Computed values

DFT (PBEsol) predicts that in-plane O diffusion in the Σ5 (310)/[001] symmetric tilt GB of BCC Mo (remark: the same calculation in r2SCAN missed its lab check; the saddle lies below the minimum in this method, so it's no true barrier) has a change in diffusion activation energy from bulk to boundary (direction of lowest activation energy) of 0.94 eV and a segregation-corrected activation energy difference, Q_gb + E_seg − Q_bulk (easiest direction) of -1.28 eV.

RPBE predicts that Rh self-diffusion along the coincidence interface of Rh(111) with Ti(0001) (16:13 coincidence cell, rotation angle 13.9°, Ti strained by 1.6% and 1.6%) (remark: the same calculation in r2SCAN missed its lab check; an idealized interface; metastable, as the host can rebuild around the defect; the defect probably lies lower away from the interface; a lower path may exist) has a change in diffusion activation energy from bulk to boundary (direction of lowest activation energy) of -0.56 eV.

RPBE gives self-diffusion along the symmetric tilt grain boundary of hcp Ru (boundary plane (202̄1), tilt axis [12̄10]) (remark: the same calculation in r2SCAN missed its lab check; may depend on the cell's width) a change in diffusion activation energy from bulk to boundary (direction of lowest activation energy) of -2.14 eV.

DFT (PBEsol) predicts that Cu self-diffusion along the Σ9 (111)/(-1-15)[1-10] asymmetric tilt grain boundary in fcc Cu (remark: the same calculation in r2SCAN missed its lab check; may depend on the cell's width) has a change in diffusion activation energy from bulk to boundary (direction of lowest activation energy) of -0.95 eV.

RPBE predicts that Al self-diffusion along the Σ11 (332)[1-10] symmetric tilt grain boundary in fcc Al (remark: the same calculation in r2SCAN missed its lab check; may depend on the cell's width) has a change in diffusion activation energy from bulk to boundary (direction of lowest activation energy) of -0.51 eV.

DFT (PBEsol) predicts that Al self-diffusion along the coherent interface of Al(111) with Ti-terminated TiN(111) (1:1 surface unit cells, twist angle 0°, in-plane strain in TiN of -5.6% and -5.6%) (remark: the same calculation in r2SCAN missed its lab check; an idealized interface; may depend on the cell's width; the saddle lies below the minimum in this method, so it's no true barrier) has a change in diffusion activation energy from bulk to boundary (direction of lowest activation energy) of 0.00 eV.

RPBE predicts that Ni diffusion along the Σ9 (221)[1-10] symmetric tilt grain boundary in fcc Ag (remark: the same calculation in r2SCAN missed its lab check; may depend on the cell's width) has a change in diffusion activation energy from bulk to boundary (direction of lowest activation energy) of -0.82 eV and a segregation-corrected activation energy difference, Q_gb + E_seg − Q_bulk (easiest direction) of -0.85 eV.

DFT (PBEsol) gives Ge diffusion along the Σ7 (321)[-111] symmetric tilt grain boundary in fcc Au (remark: the same calculation in r2SCAN missed its lab check; may depend on the cell's width) a change in diffusion activation energy from bulk to boundary (direction of lowest activation energy) of -0.08 eV and a segregation-corrected activation energy difference, Q_gb + E_seg − Q_bulk (easiest direction) of -0.70 eV.

RPBE gives Rh self-diffusion along the coincidence interface of Rh(111) with bcc Ta(110) (matched at 6:5 surface cells, rotated by 19.5°, Ta strained by -0.4% and -2.4%) (remark: the same calculation in r2SCAN missed its lab check; an idealized interface; metastable, as the host can rebuild around the defect; the defect probably lies lower away from the interface) a change in diffusion activation energy from bulk to boundary (direction of lowest activation energy) of -0.55 eV.

DFT (PBEsol) gives Cu self-diffusion along the coincidence interface of Cu(111) with C-terminated 3C-SiC(-1-1-1) (13:9 surface unit cells, twist angle 13.9°, in-plane strain in SiC of -1.4% and -1.4%) (remark: the same calculation in r2SCAN missed its lab check; an idealized interface; may depend on the cell's width) a change in diffusion activation energy from bulk to boundary (direction of lowest activation energy) of -0.78 eV.